{"formula": "GeTeS", "sg": "No. 9", "xc": "r²SCAN+rVV10", "computed minimum direct band gap [eV]": 1.58}
{"formula": "ZnSi₂O₅", "sg": "No. 67", "xc": "r2SCAN", "net spin moment [μ_B/atom]": 0.0}
{"formula": "Sc₁₆IrZnGa₆Al₈", "sg": "No. 225", "xc": "PBEsol", "elastic shear modulus [GPa]": 40, "modulus of elasticity [GPa]": 103}
{"formula": "CoVWN₄", "sg": "No. 1", "xc": "r2SCAN", "atomic volume [Å³ per atom]": 14}
{"formula": "Ni3(PO4)2", "sg": "P21/c", "xc": "r²SCAN+U", "maximum on-site magnetic moment [μ_B]": 1.75, "magnetisation μ_0M [T]": 0.00, "energetic preference for ferromagnetism over the lowest-lying alternative ordering [meV per magnetic atom]": -6}
{"formula": "ScGa5As", "sg": "Cm", "xc": "r2SCAN", "ΔE_f [eV per atom]": -0.4}
{"formula": "strontium difluoride (SrF₂)", "sg": "No. 38", "xc": "r2SCAN", "ΔE_f [eV per atom]": -4.2, "measured": "SrF2 (Fm-3m): formation enthalpy -289 kcal/mol (298 K)"}
{"formula": "BiCu₃O₄", "sg": "No. 139", "xc": "r²SCAN+rVV10", "atomic volume [Å³ per atom]": 13}